| crystal | space group | method | remark | heat of formation [eV/atom] | observed |
|---|---|---|---|---|---|
| RhSnTe | P21/c | PET-OMAD-S+D3(BJ) (machine-learned potential) | - | -0.5 | - |
| Co2YBGe | I4mm, no. 107 | HSE06 hybrid DFT | doubtful: it includes the strain energy of another functional's geometry | -0.4 | - |
| CoCs3H6 | Fm-3m, no. 225 | MS-B86bl | doubtful: it includes the strain energy of another functional's geometry | -0.1 | - |
| PdIrHf2 | Cmcm, no. 63 | optB88-vdW | doubtful: it includes the strain energy of another functional's geometry | -0.9 | - |
| LiAgSb2O4 | Pm | r2SCAN meta-GGA | - | -1.3 | - |
| Ga3InSe3S | Pm, no. 6 | rVV10 | - | -0.6 | - |
| Co3RhMn4 | I4/mmm, no. 139 | HSE06 hybrid DFT | doubtful: it includes the strain energy of another functional's geometry | -0.1 | - |
| ZnSiO3 | Pnma | PBEsol+D3(BJ) | doubtful: it includes the strain energy of another functional's geometry | -2.2 | ZnSiO3 (phase not stated): formation enthalpy -294.6 kcal/mol (298 K) |
| Mn2CoO6 | P-31m | r2SCAN meta-GGA | doubtful: it includes the strain energy of another functional's geometry | -1.6 | - |
| InGa3As4 | Amm2 | PET-OMat-S+D3(BJ) (machine-learned potential) | - | -0.2 | - |
| La4N2O3 | C2/m, no. 12 | mBEEF | doubtful: it includes the strain energy of another functional's geometry | -2.7 | - |
| ZrPt4Hg4 | I4/mmm | DFT (PBEsol) | - | -0.1 | - |
| Sn4Zn | Ccce, no. 68 | PET-OMat-S (machine-learned potential) | - | 0.1 | - |
| BiAsTe3 | P21/m, no. 11 | DFT (PBEsol) | - | -0.1 | - |
| CuAgLiPS4 | Aem2, no. 39 | DFT (PBEsol) | - | -0.5 | - |
| Zn2MgS3 | Cmc21, no. 36 | MS1 | - | -1.1 | - |